Simulation summary

r2SCAN on r2SCAN+rVV10 geometries predicts that a C atom (in a molecule with no bond to the surface; bonded to H and 2 C; one of 4 alike) of intact adsorbed benzotriazole on (0001)-oriented α-Al$_2$O$_3$ with its surface hydroxylated to 15.3 bridging OH per nm² (θ = 0.73 nm⁻²) has an initial-state Bader charge of C (no core hole) of 0.06 e, a final-state Bader charge of C, including the core-hole charge of -1.24 e, a Bader electron gain ΔN of the adsorbate in response to core ionization (overestimates the transferred charge) of 0.08 and an initial-state C 1s CLS range over like atoms (max − min) of 0.19 eV.